Crystal  Space group  System  Method  Result
tetragonal ordered AlSb₀.₅P₀.₅  I-42d  300 K  r2SCAN+rVV10  phonon frequency below which 50% of the heat is carried 44 cm⁻¹; phonon frequency below which 90% of the heat is carried 97 cm⁻¹
trigonal Sr₃Ga₃SbSi₂O₁₄  P321  -  DFT-r2SCAN  Sr RMS displacement per axis at 0 K 0.041 Å; Ga RMS displacement per axis at 0 K 0.037 Å; Sb RMS displacement per axis at 0 K 0.030 Å; Si RMS displacement per axis at 0 K 0.042 Å; O RMS displacement per axis at 0 K 0.059 Å